Computed values

fluorinated (-111) facet of m-HfO2 carrying 18.3 F per nm², one impact of a neutral 50 eV Kr atom, polar angle 0°, aim 0.1 Å from highest Hf, trajectory clearing F at 1.8 Å above the top by 0.54 Å and Hf at the top by 0.10 Å, T_slab = 0 K by DFT-r2SCAN (remark: not checked against measurements; one trajectory, not a mean) -> ΔE from the pre-impact slab and free projectile to the relaxed slab and everything that left it, at rest 7.93 eV
β-Si3N4(0001) with 6.0 F per nm² alongside 6.0 NH per nm², one impact of a neutral 50 eV Ar atom, straight down the normal, aimed 0.15 Å off the H atom sitting 0.7 Å above the top and 0.52 Å off the N atom sitting 0.2 Å below the top, slab at 0 K by RPBE on r²SCAN geometries (remark: not checked against measurements; one trajectory, not a mean) -> ΔE from the pre-impact slab and free projectile to the relaxed slab and everything that left it, at rest 4.67 eV
bare W(100) surface, one impact of a neutral 25 eV He atom, impacting along the normal, in-plane distances 1.63 Å from the uppermost W and 1.06 Å from an W 1.5 Å below the top, at 0 K by r²SCAN+rVV10 on r²SCAN geometries (remark: not checked against measurements; a longer run might end differently; the slab is thin for this impact; one trajectory, not a mean) -> net reaction energy of the He impact, relaxed slab with He and all ejecta at rest, against the untouched slab and free projectile 5.86 eV
bare Si(100), with buckled dimers (p(2×2)), one impact of a neutral 25 eV Ar atom, incident at 30° from the normal, on a line that passes 0.69 Å from Si at the top and 1.27 Å from Si 1.4 Å below the top, slab at 0 K by RPBE on r²SCAN geometries (remark: not checked against measurements; not converged with the k-mesh; one trajectory, not a mean) -> ΔE from the pre-impact slab and free projectile to the relaxed slab and everything that left it, at rest 3.05 eV